Calculated properties

Calculations on the gas-phase ion-pair formation e⁻ + PMe2(tBu) → PMe2⁻ + tBu⁺ + e⁻ with r2SCAN-D4//ωB97X-D3(BJ) (remark: not checked against measurements) yield a thermodynamic energy threshold E_thr at 0 K of 8.73 eV.
Calculations on the gas-phase ion-pair formation e⁻ + Co(CO)(NO)(thf) → Co(CO)(thf)⁺ + NO⁻ + e⁻ (thf: tetrahydrofuran) with B2GP-PLYP-D3(BJ)//ωB97X-D3(BJ) (remark: not checked against measurements) yield a thermodynamic energy threshold E_thr at 0 K of 6.48 eV.
Calculations on the gas-phase dissociative ionization e⁻ + MoCpMe2 → MoMe2⁺ + Cp + 2 e⁻ with CCSD(T)//ωB97X-D3(BJ) (remark: not checked against measurements; a ground state's spin is unsure) yield a thermodynamic energy threshold E_thr at 0 K of 10.96 eV.
With B2GP-PLYP-D3(BJ)//ωB97X-D3(BJ), we obtain for the gas-phase dissociative ionization e⁻ + YH(OiPr)2 → YH(OiPr) + OiPr⁺ (rearranged) + 2 e⁻ (remark: not checked against measurements) a thermodynamic energy threshold E_thr at 0 K of 10.64 eV.
Calculations on the gas-phase dissociative ionization e⁻ + LaH(OEt)2 → LaH(OEt)⁺ + OEt + 2 e⁻ with ωB97M-V//ωB97X-D3(BJ) (remark: not checked against measurements; a structure keeps a stray imaginary mode) yield a thermodynamic energy threshold E_thr at 0 K of 9.82 eV.
With CCSD(T)//ωB97X-D3(BJ), we obtain for the gas-phase ion-pair formation e⁻ + Ti(iPr)Cl3 → TiCl3⁻ + iPr⁺ + e⁻ (remark: not checked against measurements; some of this molecule's thresholds have a large triples correction) a thermodynamic energy threshold E_thr at 0 K of 7.72 eV.
Calculations on the gas-phase dissociative electron attachment e⁻ + ZrCl4(C2H4) → ZrCl4⁻ + C2H4 with CCSD(T)//ωB97X-D3(BJ) (remark: not checked against measurements) yield a thermodynamic energy threshold E_thr at 0 K of -1.39 eV.
Calculations on the gas-phase dissociative ionization e⁻ + Ti(OMe)3(OSiMe3) → Ti(OMe)2(OSiMe3) + OCH3⁺ (rearranged) + 2 e⁻ with ωB97M-V//ωB97X-D3(BJ) (remark: not checked against measurements) yield a thermodynamic energy threshold E_thr at 0 K of 11.06 eV.
With PBE0-D3(BJ)//ωB97X-D3(BJ), we obtain for the gas-phase dissociative electron attachment e⁻ + Sc(iPr)Cl2 → ScCl2 + iPr⁻ (remark: not checked against measurements) a thermodynamic energy threshold E_thr at 0 K of 3.11 eV.
Calculations on the gas-phase dissociative ionization e⁻ + CoCp(NCMe) → Co(NCMe) + Cp⁺ + 2 e⁻ (NCMe: acetonitrile) with PBE0-D3(BJ)//ωB97X-D3(BJ) (remark: not checked against measurements; a ground state's spin is unsure) yield a thermodynamic energy threshold E_thr at 0 K of 12.03 eV.
Calculations on the gas-phase dissociative ionization e⁻ + Cu(OtBu) → Cu⁺ + OtBu + 2 e⁻ with CCSD(T)//ωB97X-D3(BJ) (remark: not checked against measurements) yield a thermodynamic energy threshold E_thr at 0 K of 10.68 eV.
With r2SCAN-D4//ωB97X-D3(BJ), we obtain for the gas-phase dissociative electron attachment e⁻ + InCpCl2 → InCpCl⁻ + Cl (remark: not checked against measurements) a thermodynamic energy threshold E_thr at 0 K of 0.70 eV.
Calculations on the gas-phase ion-pair formation e⁻ + Mo(CO)5(NMe3) → Mo(CO)5⁻ + NMe3⁺ + e⁻ with B2GP-PLYP-D3(BJ)//ωB97X-D3(BJ) (remark: not checked against measurements) yield a thermodynamic energy threshold E_thr at 0 K of 7.27 eV.
Calculations on neutral loss of PF3 on electron ionization of gaseous AuCl(PF3) (products: AuCl⁺ + PF3 + 2 e⁻) with CCSD(T)//ωB97X-D3(BJ) (remark: not checked against measurements) yield a thermodynamic energy threshold E_thr at 0 K of 12.76 eV.
Calculations on the gas-phase ion-pair formation e⁻ + MoCl2(NCMe)2 → MoCl(NCMe)2⁺ (rearranged) + Cl⁻ + e⁻ (NCMe: acetonitrile) with B2GP-PLYP-D3(BJ)//ωB97X-D3(BJ) (remark: not checked against measurements) yield a thermodynamic energy threshold E_thr at 0 K of 6.15 eV.
With r2SCAN-D4//ωB97X-D3(BJ), we obtain for the gas-phase dissociative electron attachment e⁻ + BMe2Ph → BMePh + CH3⁻ (remark: not checked against measurements) a thermodynamic energy threshold E_thr at 0 K of 4.20 eV.
Calculations on the gas-phase dissociative electron attachment e⁻ + V(NtBu)H3 → VH3⁻ + NtBu with PBE0-D3(BJ)//ωB97X-D3(BJ) (remark: not checked against measurements; the double hybrid and the other functionals disagree) yield a thermodynamic energy threshold E_thr at 0 K of 2.45 eV.
With r2SCAN-D4//ωB97X-D3(BJ), we obtain for the gas-phase dissociative ionization e⁻ + Mo(acac)3 → Mo(acac)2 + acac⁺ (rearranged) + 2 e⁻ (acac: acetylacetonato) (remark: not checked against measurements) a thermodynamic energy threshold E_thr at 0 K of 12.54 eV.
Calculations on the gas-phase dissociative electron attachment e⁻ + AsMe2(OSiMe3) → AsMe(OSiMe3) + CH3⁻ with CCSD(T)//ωB97X-D3(BJ) (remark: not checked against measurements) yield a thermodynamic energy threshold E_thr at 0 K of 2.68 eV.
With PBE0-D3(BJ)//ωB97X-D3(BJ), we obtain for the gas-phase dissociative electron attachment e⁻ + PdCl2(cod) → PdCl2⁻ + cod (cod: 1,5-cyclooctadiene) (remark: not checked against measurements) a thermodynamic energy threshold E_thr at 0 K of -1.22 eV.
Calculations on the gas-phase dissociative ionization e⁻ + Cr(C2Me2)(CO)4 → Cr(CO)4 + MeC≡CMe⁺ + 2 e⁻ (C2Me2: 2-butyne) with ωB97M-V//ωB97X-D3(BJ) (remark: not checked against measurements) yield a thermodynamic energy threshold E_thr at 0 K of 11.15 eV.
Calculations on the gas-phase ion-pair formation e⁻ + PCl2(OtBu) → PCl2⁻ + OtBu⁺ (rearranged) + e⁻ with CCSD(T)//ωB97X-D3(BJ) (remark: not checked against measurements) yield a thermodynamic energy threshold E_thr at 0 K of 8.05 eV.
With r2SCAN-D4//ωB97X-D3(BJ), we obtain for the gas-phase dissociative electron attachment e⁻ + BCl2(hmds) → BCl(hmds) + Cl⁻ (hmds: bis(trimethylsilyl)amido) (remark: not checked against measurements) a thermodynamic energy threshold E_thr at 0 K of 1.22 eV.
Calculations on the gas-phase dissociative electron attachment e⁻ + BH(tBu)2 → B(tBu)2⁻ + H with PBE0-D3(BJ)//ωB97X-D3(BJ) (remark: not checked against measurements; a ground state's spin is unsure) yield a thermodynamic energy threshold E_thr at 0 K of 4.30 eV.
With B2GP-PLYP-D3(BJ)//ωB97X-D3(BJ), we obtain for the gas-phase dissociative ionization e⁻ + CrO2(NMe2)2 → CrO(NMe2)2 + O⁺ + 2 e⁻ (remark: not checked against measurements; the double hybrid and the other functionals disagree; spin-contaminated) a thermodynamic energy threshold E_thr at 0 K of 20.42 eV.
Calculations on the gas-phase DEA channel TiCl4(CO) + e⁻ → TiCl4⁻ + CO with CCSD(T)//ωB97X-D3(BJ) (remark: not checked against measurements; some of this molecule's thresholds have a large triples correction) yield a thermodynamic energy threshold E_thr at 0 K of -2.74 eV.
Calculations on the gas-phase dissociative ionization e⁻ + AsCl2(NHtBu) → AsCl2 + NHtBu⁺ (rearranged) + 2 e⁻ with CCSD(T)//ωB97X-D3(BJ) (remark: not checked against measurements) yield a thermodynamic energy threshold E_thr at 0 K of 7.91 eV.
With r2SCAN-D4//ωB97X-D3(BJ), we obtain for the gas-phase dissociative ionization e⁻ + Co(acac)(C4H6) → Co(acac) + 1,3-C4H6⁺ + 2 e⁻ (acac: acetylacetonato, ligand: butadiene) (remark: not checked against measurements) a thermodynamic energy threshold E_thr at 0 K of 11.04 eV.
With CCSD(T)//ωB97X-D3(BJ), we obtain for the gas-phase dissociative ionization e⁻ + ScCl2(OSiMe3) → ScCl(OSiMe3) + Cl⁺ + 2 e⁻ (remark: not checked against measurements) a thermodynamic energy threshold E_thr at 0 K of 18.23 eV.
With PBE0-D3(BJ)//ωB97X-D3(BJ), we obtain for the gas-phase dissociative electron attachment e⁻ + TeH(hmds) → TeH + hmds⁻ (hmds: bis(trimethylsilyl)amido) (remark: not checked against measurements) a thermodynamic energy threshold E_thr at 0 K of -0.18 eV.
Calculations on the gas-phase dissociative electron attachment e⁻ + SnMe3(NSi2H6) → SnMe3 + NSi2H6⁻ with CCSD(T)//ωB97X-D3(BJ) (remark: not checked against measurements) yield a thermodynamic energy threshold E_thr at 0 K of 0.87 eV.
Calculations on the gas-phase dissociative ionization e⁻ + ZnMe(SiMe3) → Zn(SiMe3) + CH3⁺ + 2 e⁻ with CCSD(T)//ωB97X-D3(BJ) (remark: not checked against measurements) yield a thermodynamic energy threshold E_thr at 0 K of 12.85 eV.